DFT results

Task: estimate the RPBE result for the CsCl-type NiAl(110) / 4 atomic planes of W2N (fcc metal with ordered N in half of its octahedral holes)(001) / CsCl-type NiAl(110) junction (listed from the bottom up, matched at 3:2:3 surface cells, strained by up to 3.7%, each crystal's close-packed rows turned from the last one's by 11° then 11°) (remark: the same calculation in r2SCAN missed its lab check; an idealized interface).
Answer: W<sub>adh</sub> of the upper NiAl on W<sub>2</sub>N 2.25 J/m^2